Q: What does PBEsol give for the (11-20) rhombohedral LiVO2 surface [R-3m, No. 166] (5.5 Å film)?
A: The DOS within ~0.2 eV of EF is 0.100 states/eV per atom.

When ZnCO3 (R-3c) is measured, the refractive index is 1.7 and the size of the birefringence is 0.227 (smithsonite, at 589 nm).
Q: What does PBE+U give for calcite-type ZnCO3?
A: The average electronic part of the relative permittivity is 3.386, the polarization-averaged long-wavelength refractive index is 1.840 and the birefringence (ne − no) is -0.248.

Task: estimate the PBE result for a neutral antimony vacancy defect (site 2 of 2) in monoclinic In3Sb2As [P21, No. 4] (24-atom cell, from the pure elements).
Answer: formation enthalpy 1.93 eV

Q: What does HSE06 give for a neutral Te-on-S antisite in Cd3SSeTe [P3m1] (under -1.5% of biaxial strain in the (0001) plane (on the ordered crystal's own axes), 24-atom cell)?
A: The theoretical largest spacing between adjacent energy levels near the Fermi level is 1.010 eV and the theoretical energy gap between occupied and unoccupied states is 1.010 eV.

Q: What does PBEsol give for orthorhombic Mg2LuB6 [Cmmm, No. 65]?
A: The ΔHf is -0.35 eV/atom.

Task: estimate the PBE result for CdAlInO4 [Imma].
Answer: mean nearest-neighbour (NN) distance of aluminum for a coordination number of 6 1.981 angstrom

Task: estimate the HSE06+D3(BJ) result for the (010) monoclinic TlAlPAs surface [Pm, No. 6] (6.2 Å film).
Answer: ionization potential 5.47 eV

Q: What does PBE+D3(BJ) give for a two-dimensional structure of monoclinic MoSeTe [Pm, No. 6] (1 layer) (remark: doubtful)?
A: The ionization potential is 4.82 eV.

Q: What does PBE give for a zinc-for-cobalt substitution in fluorite-type CoSi2 (1 in 8)?
A: The length of lattice vector a is 5.405 angstrom, the average nearest-neighbor distance at the 8-coordinate dopant site is 2.472 angstrom and the atomic volume change ΔΩ/Ω0 is 2.577 %.

Q: What does PBE give for a neutral B interstitial in Ba3BAsO3 [P63/mmc] (32-atom cell) (remark: doubtful)?
A: The net magnetic moment of the simulation cell (spin only) is 0.120 μ_B and the largest local spin magnetic moment μ_spin is 0.016 μ_B.

Task: estimate the PBEsol result for monoclinic W6C5 [C2/m, No. 12].
Answer: mean atomic volume 10.8 A^3/atom

Task: estimate the vdW-DF-cx result for the (010) orthorhombic Hg2Zn3S4Se surface [Imm2, No. 44] (7.9 Å film).
Answer: electron affinity (EA) 4.16 eV

Q: What does LDA give for the (010) orthorhombic CaSn surface [Cmcm, No. 63] (16.9 Å film)?
A: The vacuum work function is 2.77 eV.

Task: estimate the PBEsol result for a neutral oxygen vacancy defect in rutile-type IrO2 (24-atom cell, Ir-rich).
Answer: formation enthalpy 2.25 eV

Task: estimate the PBEsol result for rhombohedral MgCdSnGeO6 [R3, No. 146].
Answer: theoretical Eg 2.00 eV

Q: What does PBEsol give for a (001)-cut slab of TiC (about 11 Å thick)?
A: The length of lattice vector a is 3.035 angstrom, the average nearest-neighbor distance is 2.114 angstrom and the thickness t measured between outermost atomic centres is 8.682 angstrom.

Task: estimate the SevenNet-l3i5 (machine-learned potential) result for cubic Y4InCu3 [Im-3m, No. 229].
Answer: arithmetic mean of the Voigt and Reuss shear moduli 24.75 GPa, E_VRH 66.17 GPa, maximum phonon frequency at Γ (simulation cell) 188.9 cm-1, YCu–YIn mixing energy (Pm-3m endmembers as reference) 38.36 meV/atom, Hill-averaged Poisson ratio 0.337 and longitudinal sound speed in the polycrystalline material 4.097 km/s

Q: What does r²SCAN give for Cs2SiCl3F3 [Fmm2]?
A: The ρ is 3.224 g/cc, the average nearest-neighbor distance is 2.265 angstrom, the length of lattice vector a is 9.461 angstrom, the b lattice parameter is 10.03 angstrom, the c is 9.924 angstrom and the average distance between each F atom and its closest neighbour is 1.672 angstrom.

Q: What does PBE give for the (110) L10 NiFe surface (7.1 Å film)?
A: The average nearest-neighbor distance is 2.470 angstrom, the separation of the film's two opposite outermost atomic planes is 5.287 angstrom and the minimum interatomic distance is 2.462 angstrom.

When SnO2 (tetragonal, P42/mnm) is measured, the formation enthalpy is -580.7 kJ/mol, or -2.006 eV/atom (298 K).
Task: estimate the PBEsol+D3 result for trigonal SnO2 [P3221, No. 154] (remark: doubtful: it includes the strain energy of another functional's geometry).
Answer: ΔHf -1.41 eV/atom

Task: estimate the r²SCANh result for In3Al2As5 [R3m].
Answer: theoretical largest spacing between adjacent energy levels near the Fermi level 1.171 eV and theoretical energy gap between occupied and unoccupied states 1.171 eV

Q: What does LDA give for the (100) FeB-type HfSi surface (13.6 Å film)?
A: The vacuum work function is 3.07 eV.

Measurements on GaP (F-43m) find a band gap of 2.26 eV (zinc blende, indirect).
Task: estimate the HSE06 result for zincblende GaP.
Answer: theoretical largest spacing between adjacent energy levels near the Fermi level 2.380 eV and theoretical energy gap between occupied and unoccupied states 2.380 eV

Task: estimate the rVV10 result for the (0001) surface of TaGe2 [P6222] (11.2 Å film) (remark: doubtful: the cell's symmetry or starting geometry may have kept it from a lower structure).
Answer: DOS within ~0.2 eV of EF 0.711 states/eV per atom

Task: estimate the PBE+D3(BJ) result for the (110) surface of CsCl-type CsBr [Pm-3m] (12.0 Å film) (remark: doubtful: it includes the strain energy of another functional's geometry).
Answer: surface energy per unit area 0.25 J/m2

As measured, HfC (Fm-3m) has a work function of 3.4 eV.
Task: estimate the PBE result for the (001) rocksalt HfC surface [Fm-3m, No. 225] (11.5 Å film).
Answer: vacuum work function 4.16 eV

Task: estimate the r²SCAN result for an arsenic-for-sulfur substitution (site 4 of 5) in a sheet of Nb2W2MoS10 (1 in 20).
Answer: length of lattice vector a 3.267 angstrom, b lattice parameter 14.27 angstrom, thickness t measured between outermost atomic centres 3.315 angstrom, average nearest-neighbor distance at the 3-coordinate dopant site 2.581 angstrom and change in the in-plane area per atom 0.348 %

Task: estimate the r²SCAN result for a phosphorus-for-oxygen substitution (next to 1 Si) in cubic Mg4SnSiO8 [F-43m, No. 216] (6.25% P).
Answer: net magnetic moment of the simulation cell (spin only) 1 μ_B and largest local spin magnetic moment μ_spin 0.373 μ_B

Task: estimate the PBE result for the (110) cubic YAuPb surface [F-43m, No. 216] (7.1 Å film) (remark: doubtful: it includes the strain energy of another functional's geometry).
Answer: surface energy per unit area 1.09 J/m2

Task: estimate the PBE result for the neutral indium self-interstitial in cubic InN (32-atom cell, N-rich) (remark: doubtful: it includes the strain energy of another functional's geometry).
Answer: formation enthalpy 7.29 eV

Task: estimate the PBEsol result for the (110) orthorhombic YVSi2 surface [Pmc21, No. 26] (9.2 Å film).
Answer: vacuum work function 3.98 eV

Q: What does LAK give for the (010) surface of AgCuS [Cmcm] (10.3 Å film)?
A: The electron affinity (EA) is 4.17 eV.